DFT results

r2SCAN+rVV10 gives BaSnSeS in P63mc a zz component of the Se electric-field-gradient tensor in its principal axis system of -20.7 ×10²¹ V/m², an asymmetry parameter η of the Se EFG tensor of 0.00, a zz component of the S electric-field-gradient tensor in its principal axis system of 8.68 ×10²¹ V/m², an asymmetry parameter η of the S EFG tensor of 0.00, an absolute value of eQV_zz/h at the sulfur nucleus of 14.6 MHz and a max. NQR freq. (S) of 7.28 MHz.